Calculated properties

Calculations on monoclinic Al1 Cs1 S1 Te1 in Cc with HSEsol yield a total magnetic moment per atom of 0.00 μB/atom.
With DFT-PBE, we obtain for monoclinic MgSO4·H2O in C2/c a total magnetic moment per atom of 0.00 μB/atom.
With r2SCANh, we obtain for monoclinic Fr2 S3 Si1 in C2/m a total magnetic moment per atom of 0.00 μB/atom.
Calculations on orthorhombic Cl5 Pu1 Rb2 in Pnma with r2SCAN+rVV10 yield a K0 of 22 GPa.
With r2SCAN+U, we obtain for ZnNi4O5 in R3m a mass density of 6.54 g/cc and a density of states at the Fermi level of 0.061 per eV per atom.
Calculations on orthorhombic Bi1 Ho1 Rh1 in Pnma with DFT-PBE yield a mass density of 11.67 g/cc, an E_compound − E_competing phases of 40 meV per atom and a density of states at the Fermi level of 0.592 per eV per atom.
With DFT-r2SCAN, we obtain for rhombohedral B6 Mo2 V1 in R-3m a K0 of 307 GPa.
Calculations on orthorhombic I6 Li1 Rh1 Ru1 in Fdd2 with r2SCAN+rVV10 yield a mass density of 5.98 g/cc, an E_compound − E_competing phases of 73 meV per atom and a cohesive energy Ec of 2.97 eV per atom.
With r2SCAN+U, we obtain for NaNiTc2O6 in C2/m a volume per atom of 12.9 Å3/atom.
Calculations on NaLiV2O6 in C2/c with r2SCAN+U yield a total magnetic moment per atom of 0.00 μB/atom.
With DFT-r2SCAN, we obtain for orthorhombic Hg1 Li2 O2 in Amm2 a mass density of 6.20 g/cc, an E_compound − E_competing phases of 56 meV per atom and a cohesive energy Ec of 3.28 eV per atom.
Calculations on K2Na8O5 in I4/mmm with DFT-PBE yield a mass density of 2.43 g/cc and a cohesive energy Ec of 2.89 eV per atom.
Calculations on BaCoTeO6 in C2/c with r2SCAN+U yield a largest site-resolved magnetic moment of 0.96 Bohr magnetons, a saturation magnetisation μ_0M_s of 0.00 T and a lowest energy among non-FM spin configurations, referenced to FM of -1 meV per magnetic atom.
Calculations on tetragonal Ga4 Mn1 Pd2 in P4_2/mmc with DFT-r2SCAN yield a volume per atom of 15.3 Å3/atom.
With DFT-PBE, we obtain for rhombohedral Cl9 Cs1 Ti2 in R3m (no spin) a formation energy of -1.74 eV per atom.
Calculations on TlScTe2 in R-3m with DFT-HSE06 yield a calculated energy gap of 0.67 eV.
Calculations on hexagonal Li2O (dilithium oxide) in P-62m with DFT-HSE06 yield a calculated energy gap of 7.02 eV. Experimentally, Li2O (Fm-3m) has a band gap of 8.0 eV (single crystal).
Calculations on tetragonal Cs1 F4 Fe1 in P4/mmm with r2SCAN+U yield a total magnetic moment per atom of 0.00 μB/atom.
With DFT-PBE, we obtain for YNi5 in F-43m a mass density of 7.88 g/cc, an E_compound − E_competing phases of 120 meV per atom, a cohesive energy Ec of 4.87 eV per atom and a density of states at the Fermi level of 1.57 per eV per atom. In experiments on YNi5 (CaCu5 type, P6/mmm), the density is 7.76 g/cm³ (X-ray density from lattice constants).
With HSEsol, we obtain for Cs3PS3 in P213 a total magnetic moment per atom of 0.00 μB/atom.
Calculations on Hf2BTe in P63/mmc with DFT-r2SCAN yield a mass density of 11.00 g/cc, an E_compound − E_competing phases of -27 meV per atom, a cohesive energy Ec of 6.16 eV per atom and a density of states at the Fermi level of 0.47 per eV per atom.
Calculations on tetragonal Al1 F8 Rb2 Sc1 in I4/mmm with r2SCAN+rVV10 yield a mass density of 3.51 g/cc and a cohesive energy Ec of 5.19 eV per atom.
With DFT-HSE06, we obtain for cubic As1 Rh1 S1 in P2_13 a calculated direct band gap of 2.27 eV.
Calculations on MgMnRh2 in Fm-3m with DFT-r2SCAN yield a total magnetic moment per atom of 0.00 μB/atom.
With DFT-PBE, we obtain for cubic Bi1 Cs1 K2 in Fm-3m a calculated direct band gap of 0.31 eV.
With r2SCAN+rVV10, we obtain for orthorhombic Mg1 Mn4 Te5 in C222_1 a mass density of 5.96 g/cc, an E_compound − E_competing phases of 20 meV per atom and a cohesive energy Ec of 3.45 eV per atom.
Calculations on tetragonal As1 Mn2 Te1 Tl1 in I4mm with DFT-HSE06 yield a calculated direct band gap of 1.61 eV.
With r2SCAN+U, we obtain for wolframite-type NiMoO4 in P2/c a mass density of 5.69 g/cc and an E_compound − E_competing phases of -65 meV per atom.
With DFT-PBE, we obtain for tetragonal Mg2 Pt1 in I4/mcm a volume per atom of 19.6 Å3/atom.
Calculations on Cs2ZrBiAs in C2/m with DFT-r2SCAN yield a calculated energy gap of 0.70 eV.
Calculations on trigonal Co1 F9 K2 Ni2 in P3m1 with r2SCAN+U yield a volume per atom of 13.2 Å3/atom.
With r2SCAN+U, we obtain for tetragonal F3 Li1 Mn3 O2 in P-4m2 a total magnetic moment per atom of 0.00 μB/atom.